DFT results

crystal, space group, functional, result
trigonal LiErS2, P-3m1, rev-vdW-DF2, density 4.97 g/cc; E_compound − E_competing phases 51 meV per atom
Sm2MgGa2, P4/mbm, GGA-PBE, density 6.23 g/cc; E_compound − E_competing phases 15 meV per atom; electronic DOS g(E_F) 0.82 per eV per atom